Simulation summary

Crystal, System, Method, Remark, Result
gaseous Y(NEtMe)2(OH), name: bis(ethylmethylamido)(hydroxo)yttrium, ωB97M-V//ωB97X-D3(BJ), not checked against measurements, ionization energy without geometry relaxation 7.37 eV; adiabatic IP (cation undergoes rearrangement) 6.68 eV; VEA 0.01 eV; adiabatic electron affinity (AEA) 0.26 eV; VDE of the anion 0.56 eV
gaseous Cr(CO)5(NCMe), name: (acetonitrile)pentacarbonylchromium, B2GP-PLYP-D3(BJ)//ωB97X-D3(BJ), not checked against measurements; the double hybrid and the other functionals disagree, ionization energy without geometry relaxation 8.24 eV; IE_ad 8.14 eV
gaseous La(OAc)3, name: tris(acetato)lanthanum, ωB97M-V//ωB97X-D3(BJ), not checked against measurements, ionization energy without geometry relaxation 10.51 eV; adiabatic IP (cation undergoes rearrangement) 9.41 eV
gaseous Ni(C2H4)(CO)2, name: dicarbonyl(ethylene)nickel, CCSD(T)//ωB97X-D3(BJ), not checked against measurements; a large triples correction, ionization energy without geometry relaxation 8.40 eV; IE_ad 8.01 eV
gaseous MoCl4(OMe), name: tetrachloro(methoxo)molybdenum, CCSD(T)//ωB97X-D3(BJ), not checked against measurements; a large triples correction, ionization energy without geometry relaxation 8.81 eV
gaseous RhCp(NCMe), name: (acetonitrile)(cyclopentadienyl)rhodium, B2GP-PLYP-D3(BJ)//ωB97X-D3(BJ), not checked against measurements, ionization energy without geometry relaxation 7.57 eV; adiabatic IP (cation undergoes rearrangement) 6.19 eV; VEA 0.65 eV; VDE of the anion 1.31 eV
gaseous NbF4(NHtBu), name: (tert-butylamido)tetrafluoroniobium, r2SCAN-D4//ωB97X-D3(BJ), not checked against measurements, ionization energy without geometry relaxation 9.73 eV; VEA 0.84 eV; adiabatic electron affinity (AEA) 1.42 eV; VDE of the anion 1.84 eV
gaseous NbF5(PMe3), name: pentafluoro(trimethylphosphine)niobium, ωB97M-V//ωB97X-D3(BJ), not checked against measurements, ionization energy without geometry relaxation 10.14 eV; first adiabatic ionization energy (cation fragmented but still loosely held together) 8.62 eV; VEA 0.68 eV; adiabatic electron affinity (AEA) 1.47 eV; VDE of the anion 2.10 eV
gaseous Ni(Me-amd)2, "name: bis(N,N'-dimethylacetamidinato)nickel", PBE0-D3(BJ)//ωB97X-D3(BJ), not checked against measurements, ionization energy without geometry relaxation 6.39 eV; IE_ad 6.16 eV; adiabatic electron affinity (AEA) 0.25 eV; VDE of the anion 0.83 eV